When the reactant complex of the gas-phase abstraction Pt(acac)2 + OH → Pt(CH3C(O)CHC(CH2)O)(acac) + H2O (doublet; acac: acetylacetonate) is calculated with r2SCAN-D4//ωB97X-D3(BJ) (remark: not checked against measurements), the H − H(separated reactants) at 298 K is -30.0 kJ mol⁻¹.
We ran PW6B95-D3(BJ)//ωB97X-D3(BJ) on the product complex of the gas-phase protolysis NiCp2 + CH3OH → Ni(CH3O)Cp + CpH (on the triplet surface) (remark: not checked against measurements) and found that its H − H(separated reactants) at 298 K is 65.8 kJ mol⁻¹.
When the reactant complex of the gas-phase reaction HfCpCl3 + SiH3OH → Hf(OSiH3)Cl3 + CpH (singlet; second reactant: a molecular model of a lone silanol, in its smallest model; surface modeled: silica) is calculated with r2SCAN-D4//ωB97X-D3(BJ) (remark: not checked against measurements), the H − H(separated reactants) at 298 K is -41.2 kJ mol⁻¹.
We ran PBE0-D3(BJ)//ωB97X-D3(BJ) on the reactant complex of the gas-phase abstraction Al(CH3CH(CH3)O)(CH3)2 + OH → Al(CH3CH(CH2)O)(CH3)2 + H2O (total electron spin 1/2) (remark: not checked against measurements) and found that its H − H(separated reactants) at 298 K is -212.8 kJ mol⁻¹.
When the product complex for the gas-phase silylation reaction MoCl$_{4}$ + Si$_{2}$H$_{6}$ → Mo(SiH$_{3}$)Cl$_{3}$ + SiH$_{3}$Cl (on the triplet surface) is calculated with r2SCAN-D4//ωB97X-D3(BJ) (remark: not checked against measurements), the H − H(separated reactants) at 298 K is 0.5 kJ mol⁻¹.
When the complex of Nb(C$_{2}$H$_{5}$)I$_{4}$ with Zn(C$_{2}$H$_{5}$)I formed when NbI$_{5}$ and Zn(C$_{2}$H$_{5}$)$_{2}$ exchange ligands in the gas phase (spin singlet) is calculated with PBE0-D3(BJ)//ωB97X-D3(BJ) (remark: not checked against measurements), the H − H(separated reactants) at 298 K is -127.8 kJ mol⁻¹.
When the reactant complex of the gas-phase oxidative addition Rh(CH2CHCH2)(CO) + NH3 → RhH(CH2CHCH2)(NH2)(CO) (singlet) is calculated with ωB97M-V//ωB97X-D3(BJ) (remark: not checked against measurements), the H − H(separated reactants) at 298 K is -115.1 kJ mol⁻¹.
We ran PBE0-D3(BJ)//ωB97X-D3(BJ) on the reactant complex of the gas-phase addition Ta((CH3)3CN)(N(CH3)2)3 + BH3 → TaH(BH2NC(CH3)3)(N(CH3)2)3 (spin singlet) (remark: not checked against measurements) and found that its H − H(separated reactants) at 298 K is -200.9 kJ mol⁻¹.
When an intermediate of the gas-phase protolysis Ti(N(CH3)2)3Cp + HCl → Ti(N(CH3)2)2CpCl + HN(CH3)2 (singlet, whose only reacting bonds are the old Ti-N and the new H-N, off the path) is calculated with PBE0-D3(BJ)//ωB97X-D3(BJ) (remark: not checked against measurements), the H − H(separated reactants) at 298 K is -85.1 kJ mol⁻¹.
We ran PBE0-D3(BJ)//ωB97X-D3(BJ) on the initial complex of RhCl(PF3)2 with SiH2Cl2 on the gas-phase ligand-exchange pathway to RhH(PF3)2 + SiHCl3 (singlet state) (remark: not checked against measurements) and found that its H − H(separated reactants) at 298 K is -88.8 kJ mol⁻¹.
When the pre-reaction complex for the gas-phase abstraction reaction HfI$_{4}$ + H → HfI$_{3}$ + HI (total electron spin 1/2) is calculated with ωB97M-V//ωB97X-D3(BJ) (remark: not checked against measurements; strong spin-orbit coupling is left out), the H − H(separated reactants) at 298 K is -30.5 kJ mol⁻¹.
When the reactant complex of the gas-phase ligand exchange Ir(MeCp)(chd) + AlH3 → IrH(chd) + AlH2(MeCp) (singlet; chd: 1,3-cyclohexadiene) is calculated with r2SCAN-D4//ωB97X-D3(BJ) (remark: not checked against measurements), the H − H(separated reactants) at 298 K is -57.9 kJ mol⁻¹.
We ran PW6B95-D3(BJ)//ωB97X-D3(BJ) on the Mo(C$_{6}$H$_{6}$)(CO)$_{2}$···NH$_{3}$ precursor complex on the gas-phase oxidative-addition pathway to MoH(C$_{6}$H$_{6}$)(NH$_{2}$)(CO)$_{2}$ (spin singlet) (remark: not checked against measurements) and found that its H − H(separated reactants) at 298 K is -115.4 kJ mol⁻¹.
We ran PW6B95-D3(BJ)//ωB97X-D3(BJ) on the product complex of the gas-phase protolysis Mo(CH2CHCH2)Cp(CO)2 + N2H4 → Mo(CH2CHCH2)(NH2NH)(CO)2 + CpH (spin singlet) (remark: not checked against measurements) and found that its H − H(separated reactants) at 298 K is 99.7 kJ mol⁻¹.
We ran ωB97M-V//ωB97X-D3(BJ) on the reactant complex of the gas-phase reaction MoOF4 + Si(OH)(CH3)(OSiH3)2 → Mo(OSi(CH3)(OSiH3)2)(OH)F4 (singlet; second reactant: a molecular model of a silanol beside a methyl; surface modeled: a low-k organosilicate) (remark: not checked against measurements) and found that its H − H(separated reactants) at 298 K is -78.2 kJ mol⁻¹.
When the reactant complex of the gas-phase reaction SiCl(CH3)3 + Si(O)(OSiH3)2 → Si(CH3)3(OSiCl(OSiH3)2) (singlet; second reactant: a molecular model of a silanone, which is an Si=O; surface modeled: silica) is calculated with PBE0-D3(BJ)//ωB97X-D3(BJ) (remark: not checked against measurements), the H − H(separated reactants) at 298 K is -66.4 kJ mol⁻¹.
We ran PBE0-D3(BJ)//ωB97X-D3(BJ) on the pre-reaction complex of the gas-phase protolysis MoO$_{2}$Br$_{2}$ + HCOOH → MoO$_{2}$(HCOO)Br + HBr (spin singlet) (remark: not checked against measurements) and found that its H − H(separated reactants) at 298 K is -43.7 kJ mol⁻¹.
We ran r2SCAN-D4//ωB97X-D3(BJ) on the reactant complex (RC) for NbCl$_{5}$ + CH$_{3}$CH(CH$_{3}$)OH → Nb(CH$_{3}$CH(CH$_{3}$)O)Cl$_{4}$ + HCl (protolysis, gas phase) (spin singlet) (remark: not checked against measurements) and found that its H − H(separated reactants) at 298 K is -83.8 kJ mol⁻¹.
When the complex of In(CH$_{3}$)$_{2}$Cl with SiCl$_{3}$CH$_{3}$ formed when In(CH$_{3}$)$_{3}$ and SiCl$_{4}$ exchange ligands in the gas phase (spin singlet) is calculated with PBE0-D3(BJ)//ωB97X-D3(BJ) (remark: not checked against measurements), the H − H(separated reactants) at 298 K is -123.0 kJ mol⁻¹.
When the reactant complex of the gas-phase protolysis AlH(CH3)2 + H2O2 → Al(CH3)2(OOH) + H2 (singlet) is calculated with PBE0-D3(BJ)//ωB97X-D3(BJ) (remark: not checked against measurements), the H − H(separated reactants) at 298 K is -75.2 kJ mol⁻¹.
We ran r2SCAN-D4//ωB97X-D3(BJ) on an intermediate in the insertion reaction MoO$_{2}$I$_{2}$ + SiF$_{2}$ → MoO$_{2}$(SiF$_{2}$I)I in the gas phase (singlet spin state, old bonds retained alongside the new) (remark: not checked against measurements) and found that its H − H(separated reactants) at 298 K is -81.6 kJ mol⁻¹.
When the precursor complex in the gas-phase ligand metathesis of AlH(CH$_{3}$)$_{2}$ with Zn(C$_{2}$H$_{5}$)$_{2}$ giving AlH(C$_{2}$H$_{5}$)(CH$_{3}$) and Zn(C$_{2}$H$_{5}$)(CH$_{3}$) (spin singlet) is calculated with PBE0-D3(BJ)//ωB97X-D3(BJ) (remark: not checked against measurements), the H − H(separated reactants) at 298 K is -93.3 kJ mol⁻¹.
We ran r2SCAN-D4//ωB97X-D3(BJ) on the precursor complex in the gas-phase ligand metathesis of IrF$_{6}$ with AlH$_{3}$ giving IrHF$_{5}$ and AlH$_{2}$F (spin quartet) (remark: not checked against measurements; a structure keeps a stray imaginary mode; strong spin-orbit coupling is left out) and found that its H − H(separated reactants) at 298 K is -181.9 kJ mol⁻¹.
When the reactant complex of the gas-phase protolysis MoOCl4 + HN(CH3)2 → MoO(N(CH3)2)Cl3 + HCl (spin singlet) is calculated with PW6B95-D3(BJ)//ωB97X-D3(BJ) (remark: not checked against measurements), the H − H(separated reactants) at 298 K is -94.2 kJ mol⁻¹.